Computed values

## cobalt aluminide (CoAl) [Pm-3m], bound Cl–vacancy pair, with the vacancy on the Co site,, Cl adjacent to 8 Al and 5 Co, including the cost of creating the vacancy, HCl as Cl source with H2 as by-product, elemental reservoir for the removed Co
RPBE on rescaled r2SCAN geometries results
remark: not checked against measurements; run without spin, though r2SCAN would give the crystal moments
solution energy without ZPE correction: 5.38 eV
solution energy including r2SCAN zero-point energy: 5.37 eV

## AlNTi2 [P63/mmc], Ru_i
RPBE on r2SCAN geometries results
remark: not checked against measurements
solution energy of Ru relative to bulk Ru: 1.54 eV

## interstitial Y impurity in hydrogenated silicon nitride dielectric (amorphous SiN:H, [H] = 20 at.%), charge state +1, E_F at midgap, averaged over the lowest-energy site of each cell
r2SCAN meta-GGA results
remark: not checked against measurements; the glass is a bond-switching model
solution energy relative to bulk Y: -2.21 eV
solution energy relative to a free Y atom: -6.32 eV

## a-C:H with a hydrogen content of 36 at.% (simulation cell C96H54), one NH3 molecule, lowest-energy site in one cell, centered 2.6 Å from the nearest atom of the pristine glass, shortest H–H contact 2.43 Å
rev-vdW-DF2 on r2SCAN+rVV10 geometries results
remark: not checked against measurements; the glass is a bond-switching model; for the intact gas, which may also react with the glass
incorporation energy relative to the isolated gas species (negative if bound): -0.54 eV

## tungsten disilicide (WSi2) [I4/mmm], Sn_W
r2SCAN meta-GGA results
remark: not checked against measurements; may not be converged with the cell's size
Sn impurity formation energy, referenced to bulk Sn and bulk W: 6.39 eV

## an extra Mo atom in amorphous Nb2O5, charge 0, mean over cells' lowest sites
HSE06 on r2SCAN geometries results
remark: not checked against measurements; a learned potential made the glass
solution energy relative to a free Mo atom: -4.30 eV

## additional Al atom in BPSG containing three B and two P atoms for every 14 Si atoms, charge state +3, E_F at midgap, averaged over the lowest-energy site of each cell
DD-PBE0 on r2SCAN geometries results
remark: not checked against measurements; the glass is a bond-switching model
solution energy relative to a free Al atom: -2.74 eV

## tungsten (W) [Im-3m], I–vacancy complex, vacancy creation plus I insertion from an I2 gas reservoir, I–W coordination number 14
RPBE on rescaled r2SCAN geometries results
remark: not checked against measurements
solution energy without ZPE correction: 5.19 eV
solution energy including r2SCAN zero-point energy: 5.21 eV

## amorphous SiN:H network in which H makes up 20% of the atoms (Si44N62H26 cell), one He atom, lowest-energy interstitial site of one cell, centre 2.25 Å from the nearest pristine host atom, shortest contact with the host He···H 2.29 Å
r2SCAN+rVV10 results
remark: not checked against measurements; the glass is a bond-switching model
incorporation energy relative to the isolated gas species (negative if bound): 0.02 eV
ΔZPE of dissolution: 0.03 eV

## Si4O5N2 with an amorphous structure, one CO2 molecule, lowest-energy interstitial site of one cell, centre 2.58 Å from the nearest pristine host atom, shortest contact with the host C···O 2.68 Å
PBE0-D3(BJ) on r2SCAN+rVV10 geometries results
remark: not checked against measurements; a learned potential made the glass; for the intact gas, which may also react with the glass
incorporation energy relative to the isolated gas species (negative if bound): -0.23 eV

## additional molybdenum atom in the amorphous La2O3 matrix, charge state +5, E_F at midgap, averaged over the lowest-energy site of each cell
DD-PBE0 on r2SCAN geometries results
remark: not checked against measurements; a learned potential made the glass; the glass settled further in some cells; this method may prefer other sites
solution energy relative to a free Mo atom: -6.13 eV

## a-SiO_x with x = 1.75 (simulation cell: Si40O70), one H2O molecule, lowest-energy interstitial site of one cell, centre 2.82 Å from the nearest pristine host atom, shortest contact with the host H···O 2.11 Å
rev-vdW-DF2 on r2SCAN+rVV10 geometries results
remark: not checked against measurements; the glass is a bond-switching model
incorporation energy relative to the isolated gas species (negative if bound): -0.53 eV

## extra Cu atom in densified amorphous SiO2, charge state -1, E_F at midgap, averaged over the lowest-energy site of each cell
PBEsol on r2SCAN geometries results
remark: not checked against measurements; the glass is a bond-switching model
solution energy relative to bulk Cu: 3.97 eV
solution energy relative to a free Cu atom: -0.11 eV

## additional rhodium atom in the amorphous Pd80Si20 matrix, largest interstitial voids as initial sites, relaxed, arithmetic mean over sites
RPBE on r2SCAN geometries results
remark: not checked against measurements; a learned potential made the glass
solution energy relative to bulk Rh: 0.61 eV
solution energy at the transition state of the lowest-barrier hop (bulk Rh reference): 1.45 eV

## extra aluminum atom in CH2-bridged organosilicate glass (SiCOH) with a CH2 bridge fraction of 0.25, charge state +3, E_F at midgap, averaged over the lowest-energy site of each cell
r2SCAN+rVV10 on r2SCAN geometries results
remark: not checked against measurements; the glass is a bond-switching model
solution energy relative to bulk Al: 5.77 eV
solution energy relative to a free Al atom: 2.03 eV

## OSG network (SiCOH) of composition Si27C18O45H54 with 1.5 silicon atoms per CH3 group, one H2O molecule, lowest-energy interstitial site of one cell, centre 1.96 Å from the nearest pristine host atom, shortest contact with the host H···O 2.15 Å
rev-vdW-DF2 on r2SCAN+rVV10 geometries results
remark: not checked against measurements; the glass is a bond-switching model
incorporation energy relative to the isolated gas species (negative if bound): -0.44 eV

## dimolybdenum carbide (Mo2C) [Pbcn], Al_i
PBEsol on r2SCAN geometries results
remark: not checked against measurements
solution energy of Al relative to bulk Al: 4.54 eV

## SiO2 with an amorphous structure, one HF molecule, lowest-energy interstitial site of one cell, centre 2.49 Å from the nearest pristine host atom, shortest contact with the host H···O 1.60 Å
r2SCAN on r2SCAN+rVV10 geometries results
remark: not checked against measurements; a learned potential made the glass
incorporation energy relative to the isolated gas species (negative if bound): -0.35 eV

## scandium trialuminide (Al3Sc) [Pm-3m], N_i, most favorable position, N surrounded by 4 Al and 2 Sc atoms, supplied by NH3 decomposition with H2 evolution
PBEsol on rescaled r2SCAN geometries results
remark: not checked against measurements
solution energy without ZPE correction: 0.50 eV
solution energy including r2SCAN zero-point energy: 0.08 eV

## an extra Zn atom in amorphous MgAl2O4, charge +1, Fermi level at mid-gap, mean over cells' lowest sites
HSE06 on r2SCAN geometries results
remark: not checked against measurements; a learned potential made the glass
solution energy relative to a free Zn atom: 0.23 eV

## amorphous silicon oxycarbide with 9% C and without H, containing one interstitial K atom, charge state +1, E_F at midgap, averaged over the lowest-energy site of each cell
PBEsol on r2SCAN geometries results
remark: not checked against measurements; the glass is a bond-switching model
solution energy relative to bulk K: -2.25 eV
solution energy relative to a free K atom: -3.17 eV

## CoSi2 [Fm-3m], Pt on Co's site
optB86b-vdW on r2SCAN geometries results
remark: not checked against measurements
Pt impurity formation energy, referenced to bulk Pt and bulk Co: 0.17 eV

## La interstitial in carbon-doped oxide (SiCOH) with CH3:Si = 2:3, charge state +2, E_F at midgap, averaged over the lowest-energy site of each cell
PBEsol on r2SCAN geometries results
remark: not checked against measurements; the glass is a bond-switching model
solution energy relative to bulk La: 0.90 eV
solution energy relative to a free La atom: -3.85 eV

## titanium disilicide (TiSi2) [Fddd], Li_Ti
r2SCAN meta-GGA results
remark: not checked against measurements
Li impurity formation energy, referenced to bulk Li and bulk Ti: 2.83 eV

## palladium (Pd) [Fm-3m], Cl_i, energetically preferred site, Cl with 6 neighboring Pd, referenced to Cl2 gas
r2SCAN meta-GGA results
remark: not checked against measurements; run without spin, though r2SCAN would give the crystal moments
solution energy without ZPE correction: 3.09 eV
ZPE-corrected solution energy: 3.14 eV

## additional zinc atom in the amorphous Ta50Si20N30 matrix, largest interstitial voids as initial sites, relaxed, arithmetic mean over sites
r2SCAN meta-GGA results
remark: not checked against measurements; a learned potential made the glass
solution energy relative to bulk Zn: 0.84 eV

## additional copper atom in the amorphous Mo2C matrix, largest interstitial voids as initial sites, relaxed, arithmetic mean over sites
r2SCAN meta-GGA results
remark: not checked against measurements; a learned potential made the glass
solution energy relative to bulk Cu: 1.18 eV

## phosphorus-doped oxide (PSG) with 1 P per 8 Si (Si32P4O74 cell), one He atom, lowest-energy interstitial site of one cell, centre 3.04 Å from the nearest pristine host atom, shortest contact with the host He···O 3.05 Å
r2SCAN on r2SCAN+rVV10 geometries results
remark: not checked against measurements; the glass is a bond-switching model
incorporation energy relative to the isolated gas species (negative if bound): 0.00 eV

## tantalum nitride (TaN) [P-6m2], Cu_N, Δμ_i ≤ 0 and vacancy E_f ≥ 0 as the only bounds on the rich limits, no limits from other compounds
r2SCAN meta-GGA results
remark: not checked against measurements; may not be converged with the cell's size
E_sol(Cu), Ta-rich, μ_Cu = E_bulk(Cu): 6.39 eV
E_sol(Cu), N-rich, μ_Cu = E_bulk(Cu): 9.05 eV

## copper dialuminide (CuAl2) [I4/mcm], Rh_Al, Δμ_i ≤ 0 and vacancy E_f ≥ 0 as the only bounds on the rich limits, no limits from other compounds
optB86b-vdW on r2SCAN geometries results
remark: not checked against measurements
E_sol(Rh), Cu-rich, μ_Rh = E_bulk(Rh): -0.71 eV
E_sol(Rh), Al-rich, μ_Rh = E_bulk(Rh): -0.47 eV

## Ta2O5 with an amorphous structure, one H2O molecule, lowest-energy interstitial site of one cell, centre 2.08 Å from the nearest pristine host atom, shortest contact with the host H···O 1.52 Å
r2SCAN on r2SCAN+rVV10 geometries results
remark: not checked against measurements; a learned potential made the glass; for the intact gas, which may also react with the glass
incorporation energy relative to the isolated gas species (negative if bound): -1.09 eV

## Ga atom inserted into amorphous SiBCN containing 8% H, charge state +3, E_F at midgap, averaged over the lowest-energy site of each cell
PBEsol on r2SCAN geometries results
remark: not checked against measurements; the glass is a bond-switching model; the guest binds to a flaw of the glass in some cells; the glass settled further in some cells
solution energy relative to bulk Ga: 2.17 eV
solution energy relative to a free Ga atom: -0.90 eV